{"formula": "melt-quenched amorphous HfO2-Ta2O5-Al2O3-SiO2 (molar ratio 67.1:15.5:8.7:8.7)", "xc": "r2SCAN with HSE06's shift", "remark": "a learned potential made the glass", "computed Tauc gap [eV]": 5.07, "n at 633 nm": 2.018}